{"formula": "Zr5In3", "sg": "Cmmm, orthorhombic", "xc": "r2SCAN", "density of states within about 0.4 eV of the Fermi energy [states/eV per atom]": 0.902}
{"formula": "Cs2Cd2AsBi", "sg": "P4mm, tetragonal", "case": "Al-for-Cd substitution, 1 in 8", "xc": "PBEsol", "density of states within about 0.4 eV of the Fermi energy [states/eV per atom]": 0.125}
{"formula": "Ba2Zn4Ga3Ge", "sg": "C222", "xc": "PBEsol", "density of states within about 0.4 eV of the Fermi energy [states/eV per atom]": 0.448}
{"formula": "YPtAuIn", "sg": "F-43m, cubic", "xc": "SCAN+rVV10", "density of states within about 0.4 eV of the Fermi energy [states/eV per atom]": 0.428}